DFT results

With r2SCAN, we obtain for W2Si3Ge (Amm2) (remark: doubtful: the cell and its end members may not have kept one structure) an excess enthalpy over a mechanical mixture of Cmcm WSi$_{2}$ and Cmcm WGe$_{2}$ of 27.31 meV per atom.